Simulation summary

RuOs3Ge4 in R3 (temperature: 300) was studied in r²SCAN+rVV10, where its lattice thermal conductivity along the most conductive direction at room temperature (BTE, r2SCAN) equals 8.77 W m⁻¹ K⁻¹, its r2SCAN-BTE orientationally averaged lattice thermal conductivity at room temperature in the isotopically pure limit equals 8.34 W m⁻¹ K⁻¹, its 4-phonon to total scattering rate ratio for heat-carrying modes (phonon BTE, r2SCAN, 300 K) equals 5.0 %, its phonon mean free path at which the normalized cumulative κL reaches 0.5 (BTE with r2SCAN, T = 300 K) equals 49.9 nm, its κph,a (300 K, r2SCAN BTE) equals 7.91 W m⁻¹ K⁻¹ and its lattice thermal cond. κ_latt ∥ b (T = 300 K, r2SCAN, Boltzmann eq.) equals 7.91 W m⁻¹ K⁻¹.

Within r²SCAN, VCr3Si in R3m (temperature: 300) (remark: without scattering by spins) is found to have a lattice thermal conductivity along the most conductive direction at room temperature (BTE, r2SCAN) of 61.06 W m⁻¹ K⁻¹, a r2SCAN-BTE orientationally averaged lattice thermal conductivity at room temperature in the isotopically pure limit of 68.66 W m⁻¹ K⁻¹, a κph,a (300 K, r2SCAN BTE) of 61.06 W m⁻¹ K⁻¹, a lattice thermal cond. κ_latt ∥ b (T = 300 K, r2SCAN, Boltzmann eq.) of 61.06 W m⁻¹ K⁻¹ and a lattice contribution to the c-axis thermal conductivity at room temperature from Boltzmann transport theory at the r2SCAN level of 56.20 W m⁻¹ K⁻¹.

As measured, ZrSiO4 (zircon, I41/amd) has a thermal conductivity of 0.0401 W/(cm K), or 4.01 W/(m K) (single crystal, in the basal plane, 318.7 K, natural crystal with some impurity). Within r²SCAN, ZrSiO4 in Cmcm (temperature: 300) is found to have a lattice thermal conductivity along the most conductive direction at room temperature (BTE, r2SCAN) of 8.16 W m⁻¹ K⁻¹, a r2SCAN-BTE orientationally averaged lattice thermal conductivity at room temperature in the isotopically pure limit of 6.56 W m⁻¹ K⁻¹, a 4-phonon to total scattering rate ratio for heat-carrying modes (phonon BTE, r2SCAN, 300 K) of 9.7 %, a phonon mean free path at which the normalized cumulative κL reaches 0.5 (BTE with r2SCAN, T = 300 K) of 17.6 nm, a κph,a (300 K, r2SCAN BTE) of 7.52 W m⁻¹ K⁻¹ and a lattice thermal cond. κ_latt ∥ b (T = 300 K, r2SCAN, Boltzmann eq.) of 3.84 W m⁻¹ K⁻¹.

CaPbZr2O6 in Pmc21 (temperature: 300) was studied in r²SCAN, where its lattice thermal conductivity along the most conductive direction at room temperature (BTE, r2SCAN) equals 1.52 W m⁻¹ K⁻¹, its r2SCAN-BTE orientationally averaged lattice thermal conductivity at room temperature in the isotopically pure limit equals 1.40 W m⁻¹ K⁻¹, its 4-phonon to total scattering rate ratio for heat-carrying modes (phonon BTE, r2SCAN, 300 K) equals 13.9 %, its phonon mean free path at which the normalized cumulative κL reaches 0.5 (BTE with r2SCAN, T = 300 K) equals 1.8 nm, its κph,a (300 K, r2SCAN BTE) equals 1.22 W m⁻¹ K⁻¹ and its lattice thermal cond. κ_latt ∥ b (T = 300 K, r2SCAN, Boltzmann eq.) equals 1.44 W m⁻¹ K⁻¹.

Within r²SCAN+rVV10, Ca2CdBi2 in Cmc21 is found to have a lattice thermal conductivity along the most conductive direction at room temperature (BTE, r2SCAN) of 0.70 W m⁻¹ K⁻¹.

CaAs2O6 in P-31m (temperature: 300) was studied in r²SCAN, where its lattice thermal conductivity along the most conductive direction at room temperature (BTE, r2SCAN) equals 21.83 W m⁻¹ K⁻¹, its r2SCAN-BTE orientationally averaged lattice thermal conductivity at room temperature in the isotopically pure limit equals 17.30 W m⁻¹ K⁻¹, its 4-phonon to total scattering rate ratio for heat-carrying modes (phonon BTE, r2SCAN, 300 K) equals 3.1 %, its phonon mean free path at which the normalized cumulative κL reaches 0.5 (BTE with r2SCAN, T = 300 K) equals 35.4 nm, its κph,a (300 K, r2SCAN BTE) equals 21.83 W m⁻¹ K⁻¹ and its lattice thermal cond. κ_latt ∥ b (T = 300 K, r2SCAN, Boltzmann eq.) equals 21.83 W m⁻¹ K⁻¹.

As measured, LaCrO3 (Pnma) has a thermal conductivity of 0.04 W/(cm K), or 4 W/(m K) (perovskite). orthorhombic LaCrO3 (temperature: 300) was studied in r²SCAN (remark: without scattering by spins), where its lattice thermal conductivity along the most conductive direction at room temperature (BTE, r2SCAN) equals 6.40 W m⁻¹ K⁻¹, its r2SCAN-BTE orientationally averaged lattice thermal conductivity at room temperature in the isotopically pure limit equals 5.85 W m⁻¹ K⁻¹, its κph,a (300 K, r2SCAN BTE) equals 6.28 W m⁻¹ K⁻¹, its lattice thermal cond. κ_latt ∥ b (T = 300 K, r2SCAN, Boltzmann eq.) equals 4.80 W m⁻¹ K⁻¹ and its lattice contribution to the c-axis thermal conductivity at room temperature from Boltzmann transport theory at the r2SCAN level equals 6.40 W m⁻¹ K⁻¹.

Bi2Al4O9 in Pbam (temperature: 300) was studied in r²SCAN, where its lattice thermal conductivity along the most conductive direction at room temperature (BTE, r2SCAN) equals 10.07 W m⁻¹ K⁻¹, its r2SCAN-BTE orientationally averaged lattice thermal conductivity at room temperature in the isotopically pure limit equals 9.10 W m⁻¹ K⁻¹, its 4-phonon to total scattering rate ratio for heat-carrying modes (phonon BTE, r2SCAN, 300 K) equals 5.5 %, its phonon mean free path at which the normalized cumulative κL reaches 0.5 (BTE with r2SCAN, T = 300 K) equals 114.0 nm, its κph,a (300 K, r2SCAN BTE) equals 8.06 W m⁻¹ K⁻¹ and its lattice thermal cond. κ_latt ∥ b (T = 300 K, r2SCAN, Boltzmann eq.) equals 9.01 W m⁻¹ K⁻¹.

Se8S in P1 (temperature: 300) was studied in r²SCAN+rVV10, where its lattice thermal conductivity along the most conductive direction at room temperature (BTE, r2SCAN) equals 2.77 W m⁻¹ K⁻¹, its r2SCAN-BTE orientationally averaged lattice thermal conductivity at room temperature in the isotopically pure limit equals 1.37 W m⁻¹ K⁻¹, its 4-phonon to total scattering rate ratio for heat-carrying modes (phonon BTE, r2SCAN, 300 K) equals 11.1 %, its phonon mean free path at which the normalized cumulative κL reaches 0.5 (BTE with r2SCAN, T = 300 K) equals 11.5 nm, its κph,a (300 K, r2SCAN BTE) equals 1.86 W m⁻¹ K⁻¹ and its lattice thermal cond. κ_latt ∥ b (T = 300 K, r2SCAN, Boltzmann eq.) equals 1.87 W m⁻¹ K⁻¹.

ZrSn2O6 in Cmmm (temperature: 300) was studied in r²SCAN, where its lattice thermal conductivity along the most conductive direction at room temperature (BTE, r2SCAN) equals 33.38 W m⁻¹ K⁻¹, its r2SCAN-BTE orientationally averaged lattice thermal conductivity at room temperature in the isotopically pure limit equals 25.87 W m⁻¹ K⁻¹, its 4-phonon to total scattering rate ratio for heat-carrying modes (phonon BTE, r2SCAN, 300 K) equals 4.9 %, its phonon mean free path at which the normalized cumulative κL reaches 0.5 (BTE with r2SCAN, T = 300 K) equals 57.0 nm, its κph,a (300 K, r2SCAN BTE) equals 20.38 W m⁻¹ K⁻¹ and its lattice thermal cond. κ_latt ∥ b (T = 300 K, r2SCAN, Boltzmann eq.) equals 21.56 W m⁻¹ K⁻¹.

Al2SnTe in I-42d was studied in r²SCAN+rVV10, where its lattice thermal conductivity along the most conductive direction at room temperature (BTE, r2SCAN) equals 19.28 W m⁻¹ K⁻¹.

In the lab, HfO2 (phase not stated) shows a thermal conductivity of 1.67 W/(m K) (311 K). HfO2 in Pmn21 (temperature: 300, grain: 20) was studied in r²SCAN, where its lattice thermal conductivity along the most conductive direction at room temperature (BTE, r2SCAN) equals 14.68 W m⁻¹ K⁻¹, its r2SCAN-BTE orientationally averaged lattice thermal conductivity at room temperature in the isotopically pure limit equals 13.18 W m⁻¹ K⁻¹, its 4-phonon to total scattering rate ratio for heat-carrying modes (phonon BTE, r2SCAN, 300 K) equals 4.0 %, its phonon mean free path at which the normalized cumulative κL reaches 0.5 (BTE with r2SCAN, T = 300 K) equals 51.0 nm, its κph,a (300 K, r2SCAN BTE) equals 14.68 W m⁻¹ K⁻¹ and its lattice thermal cond. κ_latt ∥ b (T = 300 K, r2SCAN, Boltzmann eq.) equals 10.29 W m⁻¹ K⁻¹.